crystal, symmetry, method, electron band mass [m₀]
ordered Ge0.25Si0.75C, Cm, PW91, 0.36